Q: What does PBEsol give for diffusion of Nb-site Al via Nb vacancies in bcc columbium (path: the lowest for long-range travel) (remark: this method makes the host too soft in shear; a rival form or path lies close; an unconfirmed saddle; this method missed its lab check)?
A: The dE_m/dε for in-plane biaxial strain, (110) plane (ε > 0 in tension, min. over orientations) is -51 meV/%, the rate of change of the diffusion barrier with equibiaxial tensile strain in the (110) plane, highest value over orientations is 34 meV/% and the strain coefficient of the migration energy under uniaxial tension along [100] is -5 meV/%.